formula; symmetry; functional; volume [Å³ per atom]
Al4CN2O; I-42m; mBEEF; 10.7